Calculated properties

| crystal | symmetry | system | functional | remark | result |
|---|---|---|---|---|---|
| NiPt2IrSi4 | Pm | - | DFT (PBEsol) | - | V/N 13.9 Å³ per atom |
| TiSi6C7 | R3m | -0.75% isotropic strain within the (0001) plane | MACE-MPA-0 (machine-learned potential) | - | E(ε) − E(0) 1.904 meV atom⁻¹; mean in-plane stress σ_∥ (positive = tensile) -3.736 GPa |
| Sc3BN4 | P21/m | - | DFT (r2SCAN) | - | ΔH_f -1.60 eV atom⁻¹ |
| YTaP2Cl2 | P-6m2 | - | DFT-LDA | doubtful | density of electronic states g(E) within roughly 0.2 eV on either side of the Fermi level 0.671 states/eV per atom |
| Sc2YN3 | Immm | - | DFT (PBE) | - | mass per unit volume 4.837 g/cc; average distance from each atom to its closest neighbor 2.280 Å; a-axis length 3.284 Å; b 4.676 Å; unit-cell edge length c 9.874 Å; ⟨d⟩ from the Y site to its 6 NNs 2.371 Å |
| Ti3NbO8 | C2/m | - | DFT (PBE) | doubtful | density of electronic states g(E) within roughly 0.4 eV on either side of the Fermi level 0.358 states/eV per atom; spin polarisation in the vicinity of the Fermi level 22.90 % |
| WSe3 (tungsten triselenide) | P-421m | +0.8% isotropic strain within the (001) plane | PBE+D3(BJ) | - | ε_⊥ (normal to the (001) plane) -0.339 % |
| Ni3Mn2V4O18 | P-1 | - | PBE+U | - | calculated band gap on the k-point mesh, which may exceed the true gap (0 if below 0.1 eV) 0.74 eV |
| Sn2ZnCdO6 | R3 | +0.5% isotropic strain within the (0001) plane | PBE0@PBE | - | calculated band gap 3.58 eV |
| Cs4Mn2O5 | Cm | - | PBE+U | - | maximum local spin moment 3.860 μ_B |
| Co3Ir3MoTi | P-4m2 | +2% isotropic strain within the (001) plane | PET-MAD-S 1.6 (machine-learned potential) | - | E(ε) − E(0) 13.55 meV atom⁻¹; mean in-plane stress σ_∥ (positive = tensile) 8.082 GPa |
| MgRuAs2 | R3m | - | rev-vdW-DF2 | - | density of electronic states g(E) within roughly 0.2 eV on either side of the Fermi level 0.910 states/eV per atom; average v_F 3.334 10⁵ m/s |
| Ga2In4NSb5 | P3m1 | - | PET-OMAD-S (machine-learned potential) | - | C44 17.39 GPa |
| Ti2LaPbO6 | R32 | - | PET-OMat-S (machine-learned potential) | - | C44 42.96 GPa |
| In5Sb3As2 | I-4m2 | -2.25% biaxial strain in the (001) plane | PET-OMat-S (machine-learned potential) | - | V/N 33.0 Å³ per atom |
| SnI2 | - | sheet | PET-MAD-S 1.6 (machine-learned potential) | without LO-TO splitting | highest Γ-point phonon frequency 143 1/cm |
| FeSi-type RuSi | P213 | - | DFT (PBEsol) | - | bulk elastic modulus 231 GPa |
| MoReO6 | P21/m | - | PET-MAD-S 1.6 (machine-learned potential) | - | lowest zone-center optical phonon frequency (negative if imaginary) -45.59 1/cm |
| TiPt6Si2 | P-6 | - | DFT (PBEsol) | - | V/N 14.7 Å³ per atom |
| W2S3Se | - | atomically thin sheet, uniaxial strain of +1% parallel to the shortest primitive vector | DFT-LDA | doubtful | ionization energy 5.48 eV |
| Ga3InSb3As | Cm | - | PET-OMat-S (machine-learned potential) | - | bulk elastic modulus 44 GPa |
| La4P2O3 | P-6m2 | - | SevenNet-0+D3(BJ) (machine-learned potential) | - | V/N 21.5 Å³ per atom |
| Nb2Sn2Pb4O13 | Imm2 | - | DFT (PBE) | doubtful: it includes the strain energy of another functional's geometry | ΔH_f -1.78 eV atom⁻¹ |
| In2SbF | P-6m2 | - | rev-vdW-DF2 | - | calculated band gap 0.00 eV |